First-principles data

At the r²SCAN+rVV10 level, Nb2PdSe6 [C2/m] shows a V_zz(Nb) of 4.46 ×10²¹ V/m², a η_Q(Nb) of 0.75, an unsigned quadrupole coupling constant (QCC) of Nb of 34.5 MHz and a highest zero-field quadrupole resonance frequency of the Nb nuclei of 5.48 MHz. According to r²SCAN+rVV10, monoclinic SrAl₂SnS₆ [C2/c] has a V_zz(Sr) of 3.58 ×10²¹ V/m², a η_Q(Sr) of 0.34, an unsigned quadrupole coupling constant (QCC) of Sr of 26.4 MHz, a highest zero-field quadrupole resonance frequency of the Sr nuclei of 4.36 MHz, a V_zz(Al) of 0.41 ×10²¹ V/m² and a η_Q(Al) of 0.67.